Relaxed structures from a DFT study of the aqueous cleavage of the Sn-O bond of Sn(CH3)(OH)2-OSn(OH)2CH3 (a cluster model of a tin-oxo resist) by water (helped by NH3); 3 further explicit waters, hydrolysis

They can include metastable forms and fragments. Learned potentials proposed many of the starting structures.

The products' complex (2 C, 21 H, 1 N, 9 O and 2 Sn atoms, singlet), relaxed in B3LYP-D4 in a continuum of water:
35
pbc="F F F"
C -0.149 -2.142 3.586
Sn -0.048 -0.919 1.843
O 0.38 1.078 1.938
O 1.927 -1.251 1.169
O -0.733 -1.599 0.073
Sn 1.008 0.978 -2.122
C 2.502 1.984 -3.254
O 2.654 0.675 -0.413
O -0.023 1.885 -0.656
O -2.72 1.631 -0.402
N -2.183 -0.107 2.072
O -2.944 -1.003 -1.295
O 0.932 -1.053 -2.018
O -0.589 1.043 -3.405
H 0.811 -2.655 3.727
H -0.958 -2.872 3.445
H -0.371 -1.496 4.447
H 1.337 1.195 2.052
H 2.535 -1.336 1.92
H 3.303 1.267 -3.48
H 2.044 2.356 -4.18
H 2.895 2.815 -2.654
H 3.516 0.441 -0.791
H 0.23 1.622 0.263
H 2.413 -0.084 0.225
H -2.91 0.743 -0.778
H -2.403 0.571 1.326
H -2.315 0.363 2.971
H -2.878 -0.856 2.015
H 1.784 -1.415 -1.723
H -3.687 -1.519 -0.948
H -0.077 -1.468 -0.658
H -1.747 1.748 -0.548
H -2.157 -1.266 -0.738
H -1.38 0.645 -3.01

The reactants' complex (2 C, 21 H, 1 N, 9 O and 2 Sn atoms, singlet), relaxed in B3LYP-D4 in a continuum of water:
35
pbc="F F F"
C 0.564 3.07 2.348
Sn 0.412 1.104 1.528
O -1.36 0.1 1.431
O 1.839 0.106 0.507
O -0.216 1.882 -0.434
Sn -0.599 0.799 -2.326
C -1.432 2.537 -3.241
O -0.727 -0.468 -3.969
O 1.415 0.51 -2.156
O -0.543 -2.979 -1.499
N 1.327 -2.612 0.602
O 1.006 -0.04 3.189
O -1.623 -0.562 -1.225
O 0.211 -2.572 3.231
H -0.334 3.635 2.063
H 0.647 2.996 3.44
H 1.459 3.549 1.927
H 0.458 -1.599 3.27
H 1.768 0.272 -0.467
H -2.267 2.895 -2.622
H -1.784 2.276 -4.247
H -0.65 3.307 -3.294
H -0.56 -1.388 -3.715
H 1.711 -0.17 -2.781
H 0.649 -2.838 -0.16
H -1.001 -2.093 -1.409
H -0.851 2.606 -0.321
H 2.161 -3.198 0.512
H -1.237 -3.642 -1.366
H 0.803 0.426 4.014
H 1.588 -1.591 0.541
H -1.584 -0.347 -0.26
H -0.756 -2.592 3.266
H 0.884 -2.767 1.532
H -1.377 -0.612 2.09
